formula  symmetry  case  theory  result  lab value
GaAlP₂  Cm, No. 8  (010) facet  r²SCAN  surface energy 0.86 J/m²  -
TmLuO₃  R3̄, No. 148  (21̄1̄3) facet  r2SCAN+rVV10  surface energy 1.91 J/m²  -
RuO2  I4/m  -  r2SCAN+rVV10  density 5.67 g/cm³; energy above competing phases 168 meV/atom; cohesive energy 5.20 eV/atom; states at Fermi level 0.44 per eV per atom  RuO2 (P42/mnm): cohesive energy = 5.02 eV per atom (heats of formation); RuO2 (tetragonal, P42/mnm): density = 6.97 g/cm³ (relative density)
Cr23C6-type Co₂₃B₆  -  -  PBEsol  phonon-limited resistivity at 300 K along the best direction 25.00 μΩ cm; mean spin polarisation of a current that phonons alone scatter 79 %; size of the mean spin polarisation of a current that phonons alone scatter 79 %; largest spin polarisation along any direction of a current that phonons alone scatter 79 %  -
NaBC  P6₃/mmc, No. 194  -  r2SCAN+rVV10  volume 9.4 Å³ per atom  -
Sn₄Sb  C2/m, No. 12  (401̄) facet  r²SCAN  work function 4.26 eV  -
VIrGe  F-43m  -  r2SCAN+rVV10  density 10.85 g/cm³; energy above competing phases -87 meV/atom; cohesive energy 6.07 eV/atom  -
Mg3Hf5N8  R-3m  -  r²SCAN  contrast of the reflectance between polarisations at 555 nm 0 points  -